* InAsSe₃ (#36), Se on the As site (SeAs): r2SCAN+rVV10 with HSE06 band edges (remark: further charges may be stable) emission FWHM at 300 K for hole capture in charge state -1 0.28 eV
* Ni₂V₂O₇ (#12), (010) surface, terminated by Ni over 2 O: r2SCAN+U surface energy γ 0.7 J/m2
* Cd2ZnTe2Se (Cmc21), N on Te's site: r2SCAN+rVV10 with HSE06 band edges acceptor ionization energy (0/-) 0.06 eV, (0/-) level's depth below the conduction band minimum 1.69 eV
* Ba₂P₂Se₆ (#14), N substituting for Se (NSe), crystallographic site 4e at (0.15, 0.2, 0.96), synthesis conditions most favoring the defect: r2SCAN+rVV10 with HSE06 band edges formation energy in the +1 charge state with the Fermi level at the valence band maximum 2.24 eV, formation energy in the 0 charge state with the Fermi level at the valence band maximum 2.48 eV, formation energy in the -1 charge state with the Fermi level at the valence band maximum 3.38 eV
* AgAsSeO₆ (#149), (0001) surface, terminated by half a layer of Ag over 3 O, from the bulk band edges: HSE06 E_vac − E_VBM 5.9 eV
* ordered Mg₀.₄Cd₀.₆Se (#119), vacant Cd site (VCd), Wyckoff position 4e at (0, 0, 0.2): HSE06 (remark: further charges may be stable) (2+/0) level relative to the valence band maximum 0.78 eV, (2+/0) level's depth below the conduction band minimum 1.47 eV, (0/2-) level relative to the valence band maximum 1.04 eV, (0/2-) level's depth below the conduction band minimum 1.22 eV
* Cu₂MnSn (#225), (111) surface, terminated by Sn over Cu: r²SCAN E_vac − EF 4.8 eV
* Sc2FeSi2 (C2/m), neutral Fe vacancy, Fe-rich: r²SCAN unrelaxed formation energy E_f 1.54 eV, change in total magnetic moment 2.4 μB
* ordered Hf₀.₅Zr₀.₅O₂ (#7), Y–La defect pair (YHf–LaHf), ordered alloy: HSE06 binding energy for La(Hf)× + Y(Hf)× → (La(Hf)-Y(Hf))× (positive means attraction) 0.81 eV, binding energy for La(Hf)′ + Y(Hf)′ → (La(Hf)-Y(Hf))′′ (positive means attraction) -0.18 eV
* ordered Cs₀.₄Rb₀.₆Br (#12), Ba substituting for Cs (BaCs): r2SCAN+rVV10 with HSE06 band edges (+/0) level relative to the valence band maximum 4.99 eV, donor ionization energy (+/0) 0.21 eV
* HfSiO4 (I41/amd), Ti on Hf's site next to a vacancy of Si: r²SCAN (remark: Ti_Hf–v_Si can rearrange into a lower defect) metastable (-/2-) level relative to the valence band maximum 2.20 eV, metastable (2-/3-) level relative to the valence band maximum 1.69 eV
* ordered Mg₀.₂Cd₀.₈Se (#82), Li substituting for Mg (LiMg), at the chemical potential limit most favorable to the defect: r2SCAN+rVV10 with HSE06 band edges formation energy in the +1 charge state with the Fermi level at the valence band maximum 1.05 eV, formation energy in the 0 charge state with the Fermi level at the valence band maximum 1.07 eV, formation energy in the -1 charge state with the Fermi level at the valence band maximum 1.36 eV